Calculated properties

| Formula | Symmetry | Case | Theory | Result |
|---|---|---|---|---|
| Cu3Au-type ScIr<sub>3</sub> | - | - | PBE | mean atomic volume 15 Å³ per atom |
| Li<sub>3</sub>Fe<sub>2</sub>NiO<sub>6</sub> | C2/m, #12 | - | PBE+U | magnetic moment per atom 0.9 μB/atom |
| spinel CuRh<sub>2</sub>Se<sub>4</sub> | - | under biaxial strain of -0.8% in the (001) plane | MACE-MPA-0 (machine-learned potential) | E(ε) − E(0) 1.054 meV atom⁻¹; mean biaxial stress (tension positive) -1.056 GPa |
| CrNbN<sub>2</sub> | R-3m, #166 | under 20 GPa | SevenNet-l3i5 (machine-learned potential) | mean atomic volume 9 Å³ per atom |